DFT results

Within r²SCAN+rVV10, the (001) facet of Ba2 N2 Ni1 (I4/mmm) (12.6 Å thick film) is found to have a largest local magnetic moment (spin contribution) of 1.081 Bohr magnetons.